{"formula": "Si-I", "case": "pair made of a substitutional Au dopant and a substitutional B dopant (Au_Si–B_Si), charge +1, spin 1/2, about C3v symmetry, nucleus: Si with 3 Si at 2.35 to 2.37 Å and 1 Au at 2.51 Å, 4.09 Å from the atom with the most spin, mean of 3 alike", "xc": "HSE06 hybrid DFT", "remark": "sensitive to the k-mesh; rough, as it's sensitive to the k-mesh; the isotropic part lacks core polarization", "principal ²⁹Si hyperfine value (smallest in size) [MHz]": -8.62, "principal ²⁹Si hyperfine value (middle in size) [MHz]": -9.90, "principal ²⁹Si hyperfine value (largest in size) [MHz]": -22.8}